Simulation summary

Calculations on K2Na2IrO4(001) surface [P2_1/c] (terminated by a half layer of K over O, Na2O, KIrO, O, O, KIrO, Na2O, O and 2 K) with DFT-r2SCAN yield a mean of the two principal surface stresses (tension positive) of -0.2 N/m.